Computed values

Compound  Symmetry  Case  Functional  Work function [eV]
As2CaCo2  P4/nmm, No. 129  (1 0 0) facet, 4.0 Å thick layer  PBEsol  3.8
In5NiRh4  P4/mmm, No. 123  (1 0 1) facet, 9.2 Å thick layer  r²SCAN+rVV10  4.1
BiIn2Sr  -  film, in (100) orientation,, thickness ≈ 10 Å, indices referred to the ordered cell, Tl substituted for the outermost In  HSE06  3.0
As2Ca  Pnma, No. 62  (0 0 1) facet, 5.2 Å thick layer  r²SCAN+D3(BJ)+SOC  3.5
Bi3Te4  -  freestanding sheet  vdW-DF-C09  4.4
C5HfZr4  I4/mmm, No. 139  (1 1 0) facet, 9.3 Å thick layer  r²SCAN+SOC  4.0
Al2NbNi  P4/mmm, No. 123  (1 1 0) facet, 8.0 Å thick layer  r²SCAN+rVV10  4.5
NiRhRu4  P3m1, No. 156  (11-20) facet, 4.0 Å thick layer  r²SCAN  4.4